Task: estimate the r2SCAN+rVV10 result for AlPSe<sub>4</sub> [P-42c, No. 112].
Answer: Al phonon band center 309 cm⁻¹, P phonon band center 373 cm⁻¹ and Se phonon band center 137 cm⁻¹

Task: estimate the r2SCAN meta-GGA result for Al<sub>3</sub>Sn(BO<sub>3</sub>)<sub>4</sub> [R32, No. 155].
Answer: arithmetic mean of the phonon frequencies 573 cm⁻¹, Debye temperature from the mean phonon frequency 1099 K, largest gap in the phonon spectrum 203 cm⁻¹, ZPVE 106.5 meV atom⁻¹ and mass-specific isochoric heat capacity at 298 K 0.679 J/(g K)

Q: What does r2SCAN+rVV10 give for WMo3Te2Se6 [P-6m2]?
A: The W phonon band center is 161 cm⁻¹, the Mo phonon band center is 222 cm⁻¹, the Te phonon band center is 145 cm⁻¹ and the Se phonon band center is 189 cm⁻¹.

Task: estimate the r2SCAN meta-GGA result for L12 TiIr3 [Pm-3m].
Answer: Ti phonon band center 233 cm⁻¹ and Ir phonon band center 141 cm⁻¹